According to N12, AuLaAs(11-20) (space group P6_3/mmc) (6.6 Å thick) has a work function of 3.26 eV.